We ran hybrid DFT (HSE06) on Chevrel-phase Mo₆S₈Y (r2SCAN structure) and found that its resistivity–mean free path product for transport along a, constant-λ approximation is 108 ×10⁻¹⁶ Ω m², its resistivity–mean free path product for transport along c, constant-λ approximation is 22.6 ×10⁻¹⁶ Ω m² and its ρ_0λ from the directionally averaged conductivity in the constant-mean-free-path approximation is 47.8 ×10⁻¹⁶ Ω m².
We ran LAK on Al₃Pt₅ (Pbam, #55) (r2SCAN structure, axes c < a < b) and found that its resistivity–mean free path product for transport along a, constant-λ approximation is 26.4 ×10⁻¹⁶ Ω m², its ρλ along the b axis at constant λ is 14.5 ×10⁻¹⁶ Ω m², its resistivity–mean free path product for transport along c, constant-λ approximation is 22.3 ×10⁻¹⁶ Ω m² and its ρ_0λ from the directionally averaged conductivity in the constant-mean-free-path approximation is 19.8 ×10⁻¹⁶ Ω m².
When In₉La₁₁Ni₄ (Cmmm, #65) (r2SCAN structure, axes c < a < b) is calculated with hybrid DFT (HSE06), the resistivity–mean free path product for transport along a, constant-λ approximation is 74.1 ×10⁻¹⁶ Ω m², the ρλ along the b axis at constant λ is 58.5 ×10⁻¹⁶ Ω m², the resistivity–mean free path product for transport along c, constant-λ approximation is 17.2 ×10⁻¹⁶ Ω m² and the ρ_0λ from the directionally averaged conductivity in the constant-mean-free-path approximation is 33.8 ×10⁻¹⁶ Ω m².
We ran DFT-PBEsol on CrB-type BTa (r2SCAN structure, axes c < a < b) and found that its resistivity–mean free path product for transport along a, constant-λ approximation is 18.7 ×10⁻¹⁶ Ω m², its ρλ along the b axis at constant λ is 12.8 ×10⁻¹⁶ Ω m², its resistivity–mean free path product for transport along c, constant-λ approximation is 12.7 ×10⁻¹⁶ Ω m² and its ρ_0λ from the directionally averaged conductivity in the constant-mean-free-path approximation is 14.3 ×10⁻¹⁶ Ω m².
When Ga₇Rb (R3̄m, #166) (r2SCAN structure) is calculated with DFT-PBEsol, the resistivity–mean free path product for transport along a, constant-λ approximation is 31.9 ×10⁻¹⁶ Ω m², the resistivity–mean free path product for transport along c, constant-λ approximation is 168 ×10⁻¹⁶ Ω m² and the ρ_0λ from the directionally averaged conductivity in the constant-mean-free-path approximation is 43.7 ×10⁻¹⁶ Ω m².
When Ge₃Ni₅ (C2/c, #15) (r2SCAN structure, axes c < b < a) is calculated with hybrid DFT (HSE06), the ρ_0λ from the directionally averaged conductivity in the constant-mean-free-path approximation is 14.4 ×10⁻¹⁶ Ω m².
When Ag₂Ge₂Sr (I4/mmm, #139) is calculated with TASK (remark: not checked against measurements), the resistivity–mean free path product for transport along a, constant-λ approximation is 18.8 ×10⁻¹⁶ Ω m², the resistivity–mean free path product for transport along c, constant-λ approximation is 12.2 ×10⁻¹⁶ Ω m² and the (ρ₀λ)_avg, average over transport directions, constant mean free path is 16.0 ×10⁻¹⁶ Ω m².
When K₄P₃ (Cmcm, #63) (r2SCAN structure, axes a < b < c) is calculated with hybrid DFT (HSE06) (remark: without dispersion, so weakly bound layers or chains may lie too far apart), the resistivity–mean free path product for transport along a, constant-λ approximation is 28.8 ×10⁻¹⁶ Ω m², the ρλ along the b axis at constant λ is 1660 ×10⁻¹⁶ Ω m², the resistivity–mean free path product for transport along c, constant-λ approximation is 272 ×10⁻¹⁶ Ω m² and the ρ_0λ from the directionally averaged conductivity in the constant-mean-free-path approximation is 76.9 ×10⁻¹⁶ Ω m².
We ran hybrid DFT (HSE06) on InNNi₃ (Pm3̄m, #221) (r2SCAN structure) and found that its ρλ at constant λ is 20.6 ×10⁻¹⁶ Ω m².
When Au₄CaCd₂ (I4/mmm, #139) (r2SCAN structure) is calculated with LAK, the resistivity–mean free path product for transport along a, constant-λ approximation is 15.4 ×10⁻¹⁶ Ω m², the resistivity–mean free path product for transport along c, constant-λ approximation is 17.5 ×10⁻¹⁶ Ω m² and the ρ_0λ from the directionally averaged conductivity in the constant-mean-free-path approximation is 16.1 ×10⁻¹⁶ Ω m².
When IrPSr (P2₁3, #198) (r2SCAN structure) is calculated with hybrid DFT (HSE06), the ρλ at constant λ is 38.2 ×10⁻¹⁶ Ω m².
When B2 RhTi (Pm3̄m, #221) is calculated with TASK (remark: not checked against measurements; the lattice has imaginary phonons at 295 K in one or more functionals), the ρλ at constant λ is 5.36 ×10⁻¹⁶ Ω m².
When LaOsSi₃ (I4mm, #107) (r2SCAN structure) is calculated with r2SCAN+SOC, the resistivity–mean free path product for transport along a, constant-λ approximation is 23.0 ×10⁻¹⁶ Ω m², the resistivity–mean free path product for transport along c, constant-λ approximation is 12.5 ×10⁻¹⁶ Ω m² and the ρ_0λ from the directionally averaged conductivity in the constant-mean-free-path approximation is 18.0 ×10⁻¹⁶ Ω m².
When LuPtSi (Pnma) (r2SCAN structure, axes b < a < c) is calculated with DFT (r2SCAN), the resistivity–mean free path product for transport along a, constant-λ approximation is 23.4 ×10⁻¹⁶ Ω m², the ρλ along the b axis at constant λ is 10.5 ×10⁻¹⁶ Ω m², the resistivity–mean free path product for transport along c, constant-λ approximation is 25.1 ×10⁻¹⁶ Ω m² and the ρ_0λ from the directionally averaged conductivity in the constant-mean-free-path approximation is 16.9 ×10⁻¹⁶ Ω m².
We ran DFT (r2SCAN) on L12 LaPd3 (Pm-3m) (r2SCAN structure) and found that its ρλ at constant λ is 18.9 ×10⁻¹⁶ Ω m².
When D022-Ga₃Ti (I4/mmm, #139) (r2SCAN structure) is calculated with DFT (r2SCAN), the resistivity–mean free path product for transport along a, constant-λ approximation is 14.0 ×10⁻¹⁶ Ω m², the resistivity–mean free path product for transport along c, constant-λ approximation is 15.1 ×10⁻¹⁶ Ω m² and the ρ_0λ from the directionally averaged conductivity in the constant-mean-free-path approximation is 14.3 ×10⁻¹⁶ Ω m².
We ran LAK on NaO₄Pt₃ (Pm3̄n, #223) (r2SCAN structure) and found that its ρλ at constant λ is 22.7 ×10⁻¹⁶ Ω m².
We ran DFT-PBEsol on hcp Mg (P6₃/mmc, #194) (remark: not checked against measurements) and found that its resistivity–mean free path product for transport along a, constant-λ approximation is 9.75 ×10⁻¹⁶ Ω m², its resistivity–mean free path product for transport along c, constant-λ approximation is 8.83 ×10⁻¹⁶ Ω m² and its (ρ₀λ)_avg, average over transport directions, constant mean free path is 9.43 ×10⁻¹⁶ Ω m².
We ran hybrid DFT (HSE06) on CsCl-type MgRh (Pm3̄m, #221) (remark: not checked against measurements) and found that its ρλ at constant λ is 7.85 ×10⁻¹⁶ Ω m².
When Sr4In2N (I41/amd) (r2SCAN structure) is calculated with r2SCAN+SOC, the resistivity–mean free path product for transport along a, constant-λ approximation is 30.4 ×10⁻¹⁶ Ω m², the resistivity–mean free path product for transport along c, constant-λ approximation is 179 ×10⁻¹⁶ Ω m² and the ρ_0λ from the directionally averaged conductivity in the constant-mean-free-path approximation is 42.0 ×10⁻¹⁶ Ω m².
We ran hybrid DFT (HSE06) on HgLaPd (P6̄2m, #189) (r2SCAN structure) and found that its resistivity–mean free path product for transport along a, constant-λ approximation is 24.9 ×10⁻¹⁶ Ω m², its resistivity–mean free path product for transport along c, constant-λ approximation is 11.8 ×10⁻¹⁶ Ω m² and its ρ_0λ from the directionally averaged conductivity in the constant-mean-free-path approximation is 18.2 ×10⁻¹⁶ Ω m².
When Mo2CoB2 (Immm) (r2SCAN structure, axes a < b < c) is calculated with hybrid DFT (HSE06), the resistivity–mean free path product for transport along a, constant-λ approximation is 11.2 ×10⁻¹⁶ Ω m², the ρλ along the b axis at constant λ is 7.47 ×10⁻¹⁶ Ω m², the resistivity–mean free path product for transport along c, constant-λ approximation is 14.8 ×10⁻¹⁶ Ω m² and the ρ_0λ from the directionally averaged conductivity in the constant-mean-free-path approximation is 10.3 ×10⁻¹⁶ Ω m².
We ran hybrid DFT (HSE06) on L12 AlZr₃ (remark: not checked against measurements) and found that its ρλ at constant λ is 14.7 ×10⁻¹⁶ Ω m².
When Ge₃Lu₃Ru₂ (Cmcm, #63) (r2SCAN structure, axes a < b < c) is calculated with hybrid DFT (HSE06), the resistivity–mean free path product for transport along a, constant-λ approximation is 20.3 ×10⁻¹⁶ Ω m², the ρλ along the b axis at constant λ is 42.7 ×10⁻¹⁶ Ω m², the resistivity–mean free path product for transport along c, constant-λ approximation is 68.5 ×10⁻¹⁶ Ω m² and the ρ_0λ from the directionally averaged conductivity in the constant-mean-free-path approximation is 34.3 ×10⁻¹⁶ Ω m².